Simulation summary

At the rev-vdW-DF2//r2SCAN+rVV10 level, the reaction O-H* + O-As(NMe2)2* → (O)2As(NMe2)* + HNMe2 (later ligand exchange; following O-H* + As(NMe2)3 → O-As(NMe2)2* + HNMe2; the grafted As is bonded to one O of the surface) on amorphous SiO2 with 4.1 OH per nm² (1.45 nm² cell) (remark: r2SCAN+rVV10 missed its lab check on barriers; a lower path may exist; one patch of a glass that a learned potential made; the saddle covers only part of the step) shows an activation barrier of 0.87 eV and a reverse barrier (from the adsorbed products) of 0.59 eV.